[evGW0 from r2SCAN] Al2Zn2S5 (P21, No. 4): lowest direct quasiparticle bandgap at the evGW₀ level = 5.03 eV
[evGW0 from r2SCAN] Al2SrAs2O7 (R32, No. 155): lowest direct quasiparticle bandgap at the evGW₀ level = 7.54 eV